{"formula": "monoclinic KTaS5", "sg": "No. 14", "case": "N on the S site, at (0.11, 0.73, 0.74) on a 4e lattice site", "xc": "r2SCAN with HSE06 band edges", "unpaired-electron count n_unp at a net charge of +1": 0.00, "unpaired-electron count n_unp at a net charge of 0": 1, "unpaired-electron count n_unp at a net charge of -1": 0.00}
{"formula": "spinel Sn3N4", "case": "Sn vacancy, Wyckoff 16d, x = 0.5, y = 0.5, z = 0.5", "xc": "r2SCAN with HSE06 band edges", "remark": "further charges may be stable", "unpaired-electron count n_unp at a net charge of +4": 0.00, "unpaired-electron count n_unp at a net charge of +3": 1, "unpaired-electron count n_unp at a net charge of +2": 0.00, "unpaired-electron count n_unp at a net charge of 0": 0.00}
{"formula": "monoclinic CaAl4O7", "sg": "No. 15", "case": "Al vacancy, Wyckoff site 8f, x = 0.12, y = 0.44, z = 0.74", "xc": "r2SCAN with HSE06 band edges", "unpaired-electron count n_unp at a net charge of +2": 1, "unpaired-electron count n_unp at a net charge of +1": 0.00, "unpaired-electron count n_unp at a net charge of 0": 1, "unpaired-electron count n_unp at a net charge of -1": 0.00, "unpaired-electron count n_unp at a net charge of -2": 1, "unpaired-electron count n_unp at a net charge of -3": 0.00}
{"formula": "double perovskite Ba2YTaO6", "sg": "No. 225", "case": "Ba antisite on the Y site", "xc": "r2SCAN with HSE06 band edges", "remark": "further charges may be stable; The perfect crystal gains by a distortion that a defect or a carrier set off in another calculation, so it is probably unstable at 0 K, and these numbers are for the undistorted form", "unpaired-electron count n_unp at a net charge of +3": 0.00, "unpaired-electron count n_unp at a net charge of 0": 1, "unpaired-electron count n_unp at a net charge of -1": 0.00}
{"formula": "SrBe3O4", "sg": "P-62c", "case": "C on O's site, site 2d at 2/3 1/3 0.25", "xc": "r2SCAN with HSE06 band edges", "remark": "further charges may be stable", "unpaired-electron count n_unp at a net charge of +4": 0.00, "unpaired-electron count n_unp at a net charge of +3": 1, "unpaired-electron count n_unp at a net charge of +2": 0.00, "unpaired-electron count n_unp at a net charge of 0": 2, "unpaired-electron count n_unp at a net charge of -1": 1, "unpaired-electron count n_unp at a net charge of -2": 0.00}
{"formula": "cubic Na3OCl", "sg": "No. 221", "case": "Ce on the Na site", "xc": "r2SCAN with HSE06 band edges", "remark": "further charges may be stable", "unpaired-electron count n_unp at a net charge of +3": 0.00, "unpaired-electron count n_unp at a net charge of +2": 1, "unpaired-electron count n_unp at a net charge of +1": 2}
{"formula": "Zn3SeS2", "sg": "Cc", "case": "interstitial Se", "xc": "r2SCAN with HSE06 band edges", "unpaired-electron count n_unp at a net charge of +2": 0.00, "unpaired-electron count n_unp at a net charge of +1": 1, "unpaired-electron count n_unp at a net charge of 0": 0.00, "unpaired-electron count n_unp at a net charge of -2": 0.00}
{"formula": "cinnabar-type HgSe", "case": "Hg vacancy", "xc": "r2SCAN+rVV10 with HSE06 band edges", "unpaired-electron count n_unp at a net charge of +2": 0.00, "unpaired-electron count n_unp at a net charge of 0": 0.00, "unpaired-electron count n_unp at a net charge of -1": 1, "unpaired-electron count n_unp at a net charge of -2": 0.00}
{"formula": "triclinic C10H12CdN4O4", "sg": "No. 2", "case": "S on the O site, Wyck. 2i, x/a = 0.13, y/b = 0.29, z/c = 0.89", "xc": "r2SCAN+rVV10 with HSE06 band edges", "remark": "further charges may be stable", "unpaired-electron count n_unp at a net charge of +1": 1, "unpaired-electron count n_unp at a net charge of 0": 0.00}
{"formula": "orthorhombic Ba4SeS3", "sg": "No. 65", "case": "Se antisite on the S site, at (0.25, 0.25, 0) on a 4e lattice site", "xc": "r2SCAN+rVV10 with HSE06 band edges", "unpaired-electron count n_unp at a net charge of +1": 1, "unpaired-electron count n_unp at a net charge of 0": 0.00}
{"formula": "Ca6SnO8", "sg": "Fm-3m", "case": "Ca on Sn's site", "xc": "r2SCAN with HSE06 band edges", "remark": "further charges may be stable", "unpaired-electron count n_unp at a net charge of -1": 1, "unpaired-electron count n_unp at a net charge of -2": 0.00}
{"formula": "o-MgB12C2", "case": "B vacancy, 8h site at (0, 0.09, 0.68)", "xc": "r2SCAN with HSE06 band edges", "remark": "further charges may be stable", "unpaired-electron count n_unp at a net charge of +2": 1, "unpaired-electron count n_unp at a net charge of 0": 1, "unpaired-electron count n_unp at a net charge of -1": 2, "unpaired-electron count n_unp at a net charge of -2": 1}
{"formula": "ZnGa2GeN4", "sg": "I-42m", "case": "C on N's site", "xc": "r2SCAN with HSE06 band edges", "unpaired-electron count n_unp at a net charge of +1": 0.00, "unpaired-electron count n_unp at a net charge of 0": 1, "unpaired-electron count n_unp at a net charge of -1": 0.00}
{"formula": "monoclinic MgPSeS2", "sg": "No. 12", "case": "Br on the S site", "xc": "r2SCAN+rVV10 with HSE06 band edges", "unpaired-electron count n_unp at a net charge of +1": 0.00, "unpaired-electron count n_unp at a net charge of 0": 1, "unpaired-electron count n_unp at a net charge of -1": 0.00}
{"formula": "marcasite-type FeSe2", "sg": "No. 58", "case": "As on the Se site", "xc": "r2SCAN with HSE06 band edges", "remark": "further charges may be stable", "unpaired-electron count n_unp at a net charge of 0": 1, "unpaired-electron count n_unp at a net charge of -1": 0.00}
{"formula": "orthorhombic CuAlSeS", "sg": "No. 24", "case": "S vacancy", "xc": "r2SCAN with HSE06 band edges", "unpaired-electron count n_unp at a net charge of +2": 0.00, "unpaired-electron count n_unp at a net charge of 0": 0.00, "unpaired-electron count n_unp at a net charge of -1": 1, "unpaired-electron count n_unp at a net charge of -2": 0.00}
{"formula": "monoclinic Al4TiO8", "sg": "No. 12", "case": "Al vacancy, Wyck. 4i, x/a = 0.46, y/b = 0, z/c = 0.29", "xc": "r2SCAN with HSE06 band edges", "unpaired-electron count n_unp at a net charge of -2": 1, "unpaired-electron count n_unp at a net charge of -3": 0.00}
{"formula": "rhombohedral Y2(CN2)3", "sg": "No. 167", "case": "Mg on the Y site", "xc": "r2SCAN with HSE06 band edges", "remark": "further charges may be stable", "unpaired-electron count n_unp at a net charge of 0": 1, "unpaired-electron count n_unp at a net charge of -1": 0.00}
{"formula": "orthorhombic BaZn2Si2O7", "sg": "No. 63", "case": "Zn vacancy", "xc": "r2SCAN with HSE06 band edges", "remark": "further charges may be stable", "unpaired-electron count n_unp at a net charge of +2": 0.00, "unpaired-electron count n_unp at a net charge of -1": 1, "unpaired-electron count n_unp at a net charge of -2": 0.00}
{"formula": "tetragonal CaCu2O4", "sg": "No. 88", "case": "native O interstitial", "xc": "r2SCAN with HSE06 band edges", "unpaired-electron count n_unp at a net charge of +1": 1, "unpaired-electron count n_unp at a net charge of 0": 0.00}
{"formula": "rhombohedral MgCN2", "sg": "No. 166", "case": "Li on the Mg site", "xc": "r2SCAN with HSE06 band edges", "remark": "further charges may be stable", "unpaired-electron count n_unp at a net charge of 0": 1, "unpaired-electron count n_unp at a net charge of -1": 0.00}
{"formula": "orthorhombic YMgAlSe4", "sg": "No. 74", "case": "Be on the Al site", "xc": "r2SCAN+rVV10 with HSE06 band edges", "unpaired-electron count n_unp at a net charge of +2": 1, "unpaired-electron count n_unp at a net charge of +1": 0.00, "unpaired-electron count n_unp at a net charge of 0": 1, "unpaired-electron count n_unp at a net charge of -1": 0.00}
{"formula": "TaON", "sg": "C2/m", "case": "W on Ta's site, site 4i at 0.19 0 0.8", "xc": "r2SCAN with HSE06 band edges", "unpaired-electron count n_unp at a net charge of +1": 0.00, "unpaired-electron count n_unp at a net charge of 0": 1, "unpaired-electron count n_unp at a net charge of -1": 0.00}
{"formula": "SrMg2Sb2", "sg": "P-3m1", "case": "Sb vacancy", "xc": "r2SCAN+rVV10 with HSE06 band edges", "remark": "further charges may be stable", "unpaired-electron count n_unp at a net charge of +2": 1, "unpaired-electron count n_unp at a net charge of +1": 0.00}
{"formula": "wurtzite-stannite Cu2HgGeS4", "sg": "Pmn21", "case": "Ge vacancy", "xc": "r2SCAN with HSE06 band edges", "remark": "further charges may be stable", "unpaired-electron count n_unp at a net charge of +2": 0.00, "unpaired-electron count n_unp at a net charge of 0": 0.00, "unpaired-electron count n_unp at a net charge of -3": 1}
{"formula": "monoclinic CoNbO4", "sg": "No. 12", "case": "Cl on the O site, Wyck. 4i, x/a = 0.14, y/b = 0, z/c = 0.03", "xc": "r2SCAN with HSE06 band edges", "remark": "further charges may be stable", "unpaired-electron count n_unp at a net charge of +1": 0.00, "unpaired-electron count n_unp at a net charge of 0": 1}
{"formula": "cubic Y2(CO3)3", "sg": "No. 199", "case": "native Y interstitial", "xc": "r2SCAN with HSE06 band edges", "remark": "further charges may be stable", "unpaired-electron count n_unp at a net charge of +3": 0.00, "unpaired-electron count n_unp at a net charge of +1": 0.00, "unpaired-electron count n_unp at a net charge of 0": 1, "unpaired-electron count n_unp at a net charge of -1": 0.00, "unpaired-electron count n_unp at a net charge of -3": 0.00}
{"formula": "beta-ZnP2", "sg": "No. 14", "case": "O on the P site, at (0.08, 0.74, 0.89) on a 4e lattice site", "xc": "r2SCAN with HSE06 band edges", "unpaired-electron count n_unp at a net charge of +1": 0.00, "unpaired-electron count n_unp at a net charge of 0": 1, "unpaired-electron count n_unp at a net charge of -1": 0.00}
{"formula": "orthorhombic Ca2ZrO4", "sg": "No. 55", "case": "native Zr interstitial", "xc": "r2SCAN with HSE06 band edges", "remark": "further charges may be stable", "unpaired-electron count n_unp at a net charge of +4": 0.00, "unpaired-electron count n_unp at a net charge of +3": 1, "unpaired-electron count n_unp at a net charge of +2": 2, "unpaired-electron count n_unp at a net charge of +1": 1, "unpaired-electron count n_unp at a net charge of 0": 2}
{"formula": "rhombohedral Ga7Se10", "sg": "No. 155", "case": "As on the Se site, Wyckoff site 18f, x = 0.03, y = 0.47, z = 0.39", "xc": "r2SCAN+rVV10 with HSE06 band edges", "unpaired-electron count n_unp at a net charge of +1": 0.00, "unpaired-electron count n_unp at a net charge of 0": 1, "unpaired-electron count n_unp at a net charge of -1": 0.00}
{"formula": "chalcopyrite ZnSnP2", "case": "Zn vacancy", "xc": "r2SCAN with HSE06 band edges", "remark": "further charges may be stable", "unpaired-electron count n_unp at a net charge of +2": 0.00, "unpaired-electron count n_unp at a net charge of +1": 1, "unpaired-electron count n_unp at a net charge of 0": 0.00, "unpaired-electron count n_unp at a net charge of -2": 0.00}
{"formula": "triclinic BiZn2VO6", "sg": "No. 2", "case": "F on the O site, Wyck. 2i, x/a = 0.36, y/b = 0.19, z/c = 0.49", "xc": "r2SCAN with HSE06 band edges", "remark": "further charges may be stable", "unpaired-electron count n_unp at a net charge of +1": 0.00, "unpaired-electron count n_unp at a net charge of 0": 1}